Crystal, Symmetry, Theory, Remark, Energy of formation [eV per atom]
K3H2Br, P-3m1, rSCAN, -, -0.83
In3PAsSb, Cm, PET-OMat-S (machine-learned potential), -, -0.17
O3Sb2Zr3, "Cmcm, No. 63", SevenNet-l3i5 (machine-learned potential), doubtful: it relaxed to a cell whose proportions differ from the given one's by over 8%, -1.69
Ga3SrZn2, "P6/mmm, No. 191", r²SCAN, -, -0.27
CaLaSi4, "P6/mmm, No. 191", PET-OMat-S (machine-learned potential), -, -0.46
YZrAl4, F-43m, r²SCAN, -, -0.58
aluminum monotelluride (AlTe), "R3m, No. 160", r2SCAN+D3(BJ), -, -0.43
S4Se2Sn2Te, "C2, No. 5", MS0, doubtful: it includes the strain energy of another functional's geometry, -0.23
AgNPtSr2, "P4/mmm, No. 123", mBEEF, -, -0.57
Cl5NbRb2Se, "I4mm, No. 107", r²SCAN, -, -1.79
BaAl2S4, Cccm, r²SCAN, -, -1.76
CoGeNiSi3, "R3m, No. 160", HSE06, -, -0.30
BGaP2, "P-4m2, No. 115", r2SCAN+rVV10, doubtful: it includes the strain energy of another functional's geometry, -0.27
BiLaNa2S4, "P2/m, No. 10", HSE06, -, -1.40
NiPtTe10, "C2/m, No. 12", r²SCAN, -, -0.11
BrIIn2, "P-1, No. 2", optPBE-vdW, -, -0.69
GeTaY, "P4/nmm, No. 129", PBEsol, -, -0.65
GeRhTi, "P-62m, No. 189", r²SCAN, -, -0.82
SrPdP, P-6m2, MACE-MPA-0 (machine-learned potential), -, -1.02
AlGaN4Y2, "P3m1, No. 156", PET-OMAD-S (machine-learned potential), -, -1.16
Ni6In5Sn, R32, MACE-MPA-0 (machine-learned potential), -, -0.07
PdZnZr4, "P4/mmm, No. 123", HSE06, -, -0.40
BaLa2Se3, "P-3m1, No. 164", HSE06, -, -2.22
GaOPZn, "Pca21, No. 29", SevenNet-l3i5 (machine-learned potential), -, -0.78